{"formula": "C₃Ge₅", "sg": "R3m", "xc": "PBEsol", "lowest zone-center optical phonon frequency (negative if imaginary) [1/cm]": 49.58}
{"formula": "Ni₂RuW", "sg": "I4̄m2", "xc": "PET-OMat-S (machine-learned potential)", "E_f [eV per atom]": -0.04}
{"formula": "CuSc2AsS2", "sg": "I-4m2", "xc": "PET-OMAD-S (machine-learned potential)", "B0 [GPa]": 70}
{"formula": "D022 Pd₃V", "sg": "I4/mmm", "xc": "WC", "density of states within about 0.2 eV of the Fermi energy [states/eV per atom]": 0.845, "average vF [10⁵ m/s]": 2.880, "spin polarization around the Fermi energy [%]": 30.28, "maximum local spin moment [Bohr magnetons]": 0.508}
{"formula": "AsB₂Sb", "sg": "P4̄m2", "xc": "GW (G0W0 from HSE06)", "theoretical electronic band gap [eV]": 1.51}
{"formula": "AuBa₄", "sg": "Pm3̄m", "xc": "r2SCAN+D3(BJ)-ATM", "cell volume per atom [Å³/atom]": 55.6}
{"formula": "As₂Ga₂NbTi", "sg": "P4mm", "xc": "HSE06", "theoretical electronic band gap [eV]": 0.00}
{"formula": "ordered SnS₁.₅Te₀.₅", "sg": "P3̄m1", "xc": "optPBE-vdW", "theoretical electronic band gap [eV]": 0.42}